Simulation summary

We ran PBEsol on a neutral nitrogen-site vacancy (next to 3 In and 3 Y) in yttrium indium nitride (YIn2N3) (P-3m1) (24-site supercell) and found that its average outward breathing displacement of the defect's nearest neighbours is 0.012 angstrom and its largest displacement of a host atom is 0.066 angstrom. When a neutral Se-on-S antisite (site 1 of 5) in Sn4S5Se3 (P1) (24-atom cell) is calculated with PBE+D3(BJ), the average outward breathing displacement of the defect's nearest neighbours is 0.019 angstrom and the largest displacement of a host atom is 0.025 angstrom. When a neutral arsenic-site vacancy (site 3 of 3) in ordered Ga0.4Al0.6As0.6Sb0.4 (Cm) (30-site supercell) is calculated with PBEsol, the average outward breathing displacement of the defect's nearest neighbours is -0.403 angstrom and the largest displacement of a host atom is 1.056 angstrom. When neutral antisite antimony on the arsenic sublattice in ordered In0.5Al0.5As0.5Sb0.5 (R3m) (-1.2% biaxial epitaxial strain on (0001) (ordered-phase indexing), 28-atom simulation cell) is calculated with PBE, the average outward breathing displacement of the defect's nearest neighbours is 0.138 angstrom and the largest displacement of a host atom is 0.168 angstrom. When a neutral selenium-site vacancy (site 1 of 3) in ordered HfSe1.5Te0.5 (P2_1/m) (24-site supercell) is calculated with PBE+D3(BJ), the average outward breathing displacement of the defect's nearest neighbours is 0.055 angstrom and the largest displacement of a host atom is 0.088 angstrom. We ran PBE+D3(BJ) on a neutral tungsten-site vacancy (site 2 of 2) in niobium tungsten molybdenum selenide (NbW2MoSe8) (Pmm2) (24-site supercell) and found that its average outward breathing displacement of the defect's nearest neighbours is -0.015 angstrom and its largest displacement of a host atom is 0.069 angstrom. We ran r2SCAN on a neutral Al-on-Pt antisite in fluorite-type PtAl2 (Fm-3m) (48-atom cell) and found that its average outward breathing displacement of the defect's nearest neighbours is 0.095 angstrom and its largest displacement of a host atom is 0.095 angstrom. We ran PBEsol on a neutral tantalum-site vacancy in tantalum fluoride (Ta2F) (Fmmm) (36-site supercell) and found that its average outward breathing displacement of the defect's nearest neighbours is 0.122 angstrom and its largest displacement of a host atom is 0.371 angstrom. When a neutral aluminum-site vacancy in lithium aluminide (R-3m) (+2% biaxial strain in the (111) plane, 32-atom supercell) is calculated with PBEsol, the average outward breathing displacement of the defect's nearest neighbours is -0.218 angstrom and the largest displacement of a host atom is 0.528 angstrom. We ran PBEsol on a neutral lithium-site vacancy (site 4 of 4) in BrCl5Li6 (P2/m) (24-site supercell) and found that its average outward breathing displacement of the defect's nearest neighbours is 0.066 angstrom and its largest displacement of a host atom is 0.212 angstrom. When a neutral phosphorus-site vacancy in zinc-blende aluminum monophosphide (32-site supercell) is calculated with PBE, the average outward breathing displacement of the defect's nearest neighbours is -0.163 angstrom and the largest displacement of a host atom is 0.163 angstrom. We ran rev-vdW-DF2 on a neutral W-on-S antisite in WSSe (P-6m2) (24-atom cell) and found that its average outward breathing displacement of the defect's nearest neighbours is -0.082 angstrom and its largest displacement of a host atom is 0.094 angstrom. We ran PBE on a neutral titanium-site vacancy (site 1 of 3) in titanium molybdenum aluminum carbide (Ti3Mo3Al2C4) (P3m1) (48-site supercell) and found that its average outward breathing displacement of the defect's nearest neighbours is 0.034 angstrom and its largest displacement of a host atom is 0.059 angstrom. We ran r2SCAN+D3(BJ) on neutral antisite antimony on the tellurium sublattice (site 3 of 5) in BiSb3SeTe5 (Cm) (30-site supercell) and found that its average outward breathing displacement of the defect's nearest neighbours is -0.090 angstrom and its largest displacement of a host atom is 0.178 angstrom. When neutral antisite selenium on the mercury sublattice in ordered Cd0.75Hg0.25Se (R3m) (32-site supercell) is calculated with PBEsol, the average outward breathing displacement of the defect's nearest neighbours is 0.032 angstrom and the largest displacement of a host atom is 0.200 angstrom. We ran PBEsol on a neutral phosphorus-site vacancy in In2NP (R3m) (28-site supercell) and found that its average outward breathing displacement of the defect's nearest neighbours is -0.194 angstrom and its largest displacement of a host atom is 0.404 angstrom. When a neutral silicon-site vacancy (site 5 of 11) in Ge3Si11 (R3m) (42-site supercell) is calculated with PBEsol, the average outward breathing displacement of the defect's nearest neighbours is -0.536 angstrom and the largest displacement of a host atom is 1.921 angstrom. We ran r2SCAN on neutral antisite arsenic on the phosphorus sublattice in ordered AlAs0.25Sb0.5P0.25 (Pm) (32-site supercell) and found that its average outward breathing displacement of the defect's nearest neighbours is 0.063 angstrom and its largest displacement of a host atom is 0.066 angstrom. When a neutral lanthanum-site vacancy in FH2La (P6/mmm) (32-site supercell) is calculated with PBEsol, the average outward breathing displacement of the defect's nearest neighbours is 0.061 angstrom and the largest displacement of a host atom is 0.170 angstrom. We ran r2SCAN on a neutral Ge vacancy in GeSi5 (Imm2) (30-atom cell) and found that its average outward breathing displacement of the defect's nearest neighbours is -0.237 angstrom and its largest displacement of a host atom is 0.487 angstrom. We ran rVV10 on a neutral arsenic-site vacancy in As2Ge2Te5 (P-3m1) (36-site supercell) and found that its average outward breathing displacement of the defect's nearest neighbours is -0.015 angstrom and its largest displacement of a host atom is 0.343 angstrom. When a neutral Se-on-Te antisite (site 1 of 3) in W4Se5Te3 (P1) (24-atom cell) is calculated with rVV10, the average outward breathing displacement of the defect's nearest neighbours is -0.046 angstrom and the largest displacement of a host atom is 0.048 angstrom. We ran PBE on a neutral Hg vacancy (site 4 of 4) in Hg4ZnTe5 (Cm) (30-atom cell) and found that its average outward breathing displacement of the defect's nearest neighbours is -0.254 angstrom and its largest displacement of a host atom is 0.302 angstrom. We ran PBEsol on a neutral arsenic-site vacancy (site 5 of 6) in indium gallium aluminum arsenide (InGa2Al3As6) (Pm) (24-site supercell) and found that its average outward breathing displacement of the defect's nearest neighbours is -0.215 angstrom and its largest displacement of a host atom is 0.516 angstrom.